{"formula": "InGaZnO4 (amorphous)", "case": "metal with a share of the trapped electrons at interstitial H (charge -1; with two electrons trapped on metals)", "xc": "HSE06 ΔSCF on r²SCAN geometries", "remark": "not checked against measurements; a learned potential made the glass; without the cell's charged background, about 0.2 eV higher per unit of positive charge; some sites may ionize in a larger cell; some sites aren't minima in HSE06; most sites include a lasting rearrangement of the glass; most sites are probably less stable than at charge +1", "Zn 2p core-level shift (CLS) averaged over 24 Zn sites and referenced to the mean Zn binding energy in the defect-free film [eV]": -0.17, "ΔE_B(Zn 2p) relative to the Zn average in the defect-free film (minimum of 24 Zn sites) [eV]": -1.06, "highest Zn 2p core-level shift among 24 Zn sites, relative to the mean Zn 2p binding energy of the defect-free film [eV]": 0.32, "ΔE_B(Zn 2p) relative to the Zn average in the defect-free film (mean of the 20 sites coordinated to 3 O) [eV]": -0.22}
{"formula": "h-boron nitride", "case": "complex of a hydrogen interstitial and magnesium replacing boron, at the measured lattice, charge +1, spin 1/2, about C1 symmetry, nucleus: B with 3 N at 1.44 to 1.45 Å, 1.44 Å from the atom with the most spin", "xc": "DD-PBE0 on HSE06 geometries", "isotropic hyperfine parameter a for ¹¹B [MHz]": -13.8, "axial part b of the boron-11 hyperfine tensor (where A∥ = a + 2b) [MHz]": 5.01, "e²qQ/h for ¹¹B [MHz]": 3.68, "N↑ − N↓ in the atom's Voronoi cell [electrons]": 0.005}
{"formula": "alpha-cristobalite SiO2 (101) surface carrying 4.9 × 10¹⁴ single silanols/cm²", "case": "band of the symmetric O-C stretch of CH bonded to two O (mixed with the bend of CH bonded to two O; one mode per cell) at the reacting site after the step O-HfCl3* + HCOOH → O-HfCl2(O2CH)* + HCl (earlier: HfCl4 binds at O-H and loses Cl as HCl), 1.6 nm² cell", "xc": "DFT-PBEsol", "remark": "not checked against measurements; another conformer than in r2SCAN+rVV10; the product may have lower forms", "per-cell infrared absorption intensity for light polarized normal to the surface [km/mol]": 30}
{"formula": "Si3Ge (space group P-4m2) in which Ga replaces 0.694% of the Si atoms (2.5×10²⁰ cm⁻³)", "case": "ordered alloy, periodic array of neutral dopants, site beside 2 Si and 2 Ge, at the undoped r2SCAN lattice, site symmetry mm2, no spin-orbit coupling", "xc": "DFT (r2SCAN)", "remark": "not checked against measurements; another form is close in energy, and other methods may prefer it", "p/N_A": 1}